According to r2SCAN ΔSCF on r2SCAN+rVV10 geometries, a C atom (bonded to 3 H and Si) of intact adsorbed SiMe(OMe)3 on clean Cu(111) (adsorption density 1.14 nm⁻²) (remark: not checked against measurements) has an initial-state part of the C 1s shift (relative to C bonded to 3 H and Si in gaseous SiMe(OMe)3, after adding the adsorbate-free surface's work function) of 1.56 eV.
According to r2SCAN ΔSCF on r2SCAN+rVV10 geometries, a C atom (in C12H9Co2O6; bonded to O and Co; C-O 1.14 Å, C-Co 1.77 Å; one of 3 alike) of reacted dicobalt hexacarbonyl tert-butylacetylene (split into C12H9Co2O6 (on N and Si) and H (on N)) on clean (0001) surface of β-Si3N4 (adsorption density 0.67 nm⁻²) (remark: not checked against measurements; the surface is metastable, as it has a lower form; other products may be lower) has an initial-state part of the C 1s shift (relative to C bonded to O and Co in gaseous CCTBA, a mean over 6 such atoms) of 0.03 eV.